According to HSE06 on r²SCAN geometries, BAs (space group F-43m) doped with Ge to 2.3×10²¹ cm⁻³ (6.25% substitution of B) (periodic array of neutral dopants, at the undoped r2SCAN lattice, no spin-orbit coupling) (remark: this method missed its lab check) has a computed band gap change of the undoped host at the same electron concentration in a jellium background of -0.066 eV, an optical mass of the pristine host at the same free-electron density with compensating jellium of 0.386 m₀ and an unscreened plasma energy Ep of the undoped host with an equal conduction-electron density on a uniform positive background of 2.86 eV.
At the TASK on r²SCAN geometries level, AlP (space group F-43m) doped with 3.8×10²⁰ cm⁻³ Sn occupying 1.56% of the Al sublattice (periodic array of neutral dopants, at the undoped r2SCAN lattice, no spin-orbit coupling) (remark: the same calculation in HSE06 missed its lab check) shows a computed band gap change of the undoped host at the same electron concentration in a jellium background of -0.026 eV, an optical mass of the pristine host at the same free-electron density with compensating jellium of 0.371 m₀ and an unscreened plasma energy Ep of the undoped host with an equal conduction-electron density on a uniform positive background of 1.19 eV.
According to LAK on r²SCAN geometries, GaAlAs2 in the P-4m2 structure with 6.25% substitution of Al by Zn (6.8×10²⁰ cm⁻³) (ordered alloy, periodic array of neutral dopants, at the undoped r2SCAN lattice, no spin-orbit coupling) (remark: the same calculation in HSE06 missed its lab check) has a computed shift in band-gap energy when the undoped host is given as many holes, balanced by a uniform negative background charge of 0.009 eV, an optical band gap widening (undoped host, same hole concentration, jellium background) of 0.226 eV, a hole effective mass from the plasma frequency (undoped host in jellium, same p) of 0.500 m₀ and an unscreened plasma energy of the pristine host with as many holes and a uniform compensating background charge of 1.37 eV.
At the TASK on r²SCAN geometries level, heavily Ti-doped In2O3 (Ia-3) with 1.56% substitution on the In sublattice (4.8×10²⁰ cm⁻³) (periodic array of neutral dopants, site beside 6 O, at the undoped r2SCAN lattice, site symmetry 2, no spin-orbit coupling) (remark: the same calculation in HSE06 missed its lab check; another form is close in energy, and other methods may prefer it) shows a computed band gap change of the undoped host at the same electron concentration in a jellium background of -0.025 eV, a blue shift of the absorption edge of the undoped host at the same electron concentration in jellium of 0.746 eV, an optical mass of the pristine host at the same free-electron density with compensating jellium of 0.344 m₀ and an unscreened plasma energy Ep of the undoped host with an equal conduction-electron density on a uniform positive background of 1.38 eV.
According to LAK on r²SCAN geometries, rhombohedral InGaZnO4 (R3m) with Sc substituting for 11.1% of the Zn (1.4×10²¹ dopants per cm³) (crystal with Ga and Zn in separate layers, periodic array of neutral dopants, at the undoped r2SCAN lattice, no spin-orbit coupling) (remark: the same calculation in HSE06 missed its lab check) has a computed band gap change of the undoped host at the same electron concentration in a jellium background of 0.017 eV, a blue shift of the absorption edge of the undoped host at the same electron concentration in jellium of 1.343 eV, an optical mass of the pristine host at the same free-electron density with compensating jellium of 0.465 m₀ and an unscreened plasma energy Ep of the undoped host with an equal conduction-electron density on a uniform positive background of 2.01 eV.
According to LAK on r²SCAN geometries, InN (P63mc) with Te on 2.78% of the N sites (8.9×10²⁰ cm⁻³) (periodic array of neutral dopants, at the undoped r2SCAN lattice, no spin-orbit coupling) (remark: the same calculation in HSE06 missed its lab check) has a computed band gap change of the undoped host at the same electron concentration in a jellium background of -0.018 eV, a blue shift of the absorption edge of the undoped host at the same electron concentration in jellium of 1.662 eV, an optical mass of the pristine host at the same free-electron density with compensating jellium of 0.413 m₀ and an unscreened plasma energy Ep of the undoped host with an equal conduction-electron density on a uniform positive background of 1.72 eV.
According to TASK on r²SCAN geometries, α-Ga2O3:Zr (R-3c) with Zr_Ga on 3.12% of Ga sites, 1.3×10²¹ cm⁻³ (periodic array of neutral dopants, at the undoped r2SCAN lattice, no spin-orbit coupling) (remark: the same calculation in HSE06 missed its lab check) has a computed band gap change of the undoped host at the same electron concentration in a jellium background of -0.036 eV, an optical mass of the pristine host at the same free-electron density with compensating jellium of 0.445 m₀ and an unscreened plasma energy Ep of the undoped host with an equal conduction-electron density on a uniform positive background of 2.00 eV.
According to r²SCAN, InGaZnO4 (space group R3m) with 4% Sb substitution on the Zn sublattice (4.9×10²⁰ cm⁻³) (crystal with Ga and Zn in separate layers, periodic array of neutral dopants, at the undoped r2SCAN lattice, site symmetry m, no spin-orbit coupling) (remark: the same calculation in HSE06 missed its lab check) has a computed band gap change of the undoped host at the same electron concentration in a jellium background of -0.001 eV, a blue shift of the absorption edge of the undoped host at the same electron concentration in jellium of 0.795 eV, an optical mass of the pristine host at the same free-electron density with compensating jellium of 0.354 m₀ and an unscreened plasma energy Ep of the undoped host with an equal conduction-electron density on a uniform positive background of 1.38 eV.